r2SCAN shifted to the HSE06 gap gives ZrPbBa2O6 [Fm-3m, No. 225] an onset of direct absorption at 10 per μm of 4.80 eV, a direct absorption at 589 nm of 0.00 per μm and an efficiency of an ideal solar cell 0.5 μm thick by direct absorption of 0.0 %.
r2SCAN+rVV10 predicts that AuKBr2Cl2 [C2/c, No. 15] has a mean electron effective mass of 5.20 m_e.